Within r2SCAN on HSE06 geometries, C on O's site next to a vacancy of O in HfO2 (Pca21) (charge +1, spin 1/2, on the O site with 4 Hf at a mean 2.18 Å and the O site with 4 Hf at a mean 2.18 Å, about C1 symmetry, nucleus: Hf with 7 O at 2.02 to 2.25 Å, 4.45 Å from the atom with the most spin) (remark: this charge is never the stable one; the electron may be partly the host's own) is found to have a net spin on the atom (in its Voronoi cell) of 0.007 electrons.
Mg on Si's site next to N on C's site in 4H-SiC (P63mc) (4H polytype, charge 0, spin 1/2, on the hexagonal site of C and the quasi-cubic site of Si, about C1 symmetry, nucleus: C with 3 Si at 1.85 to 1.87 Å and 1 Mg at 2.18 Å, with the most spin) was studied in r2SCAN on HSE06 geometries, where its net spin on the atom (in its Voronoi cell) equals 0.495 electrons.